crystal  system  functional  remark  log10 of the rate of crossing the barrier in s⁻¹ (from the gas at 1 Torr, per free site, 25 °C)  log10 of the rate of crossing the barrier in s⁻¹ (from the gas at 1 Torr, per free site, 250 °C)  log10 of the rate of crossing the barrier in s⁻¹ (from the gas at 1 Torr, per free site, 600 °C)  log10 of the rate constant of crossing the barrier in s⁻¹ (from the adsorbed state, 25 °C)  log10 of the rate constant of crossing the barrier in s⁻¹ (from the adsorbed state, 250 °C)  log10 of the rate constant of crossing the barrier in s⁻¹ (from the adsorbed state, 600 °C)
Si(100)-(2×1):H,OH in which every dimer carries one OH and one H and every OH sits on the same side of the row  etch step (*Si)2(*SiH)Si(OH) + HCl(g) → (*Si)(*SiH)SiCl(OH) + *SiH (HCl breaking the Si-Si back bond), 1.18 nm² cell  transition-state theory on HSE06-D3(BJ)//r²SCAN+rVV10  r2SCAN+rVV10 missed its lab check on barriers; a lower path may exist  -27.0  -14.2  -7.2  -25.5  -8.9  -0.1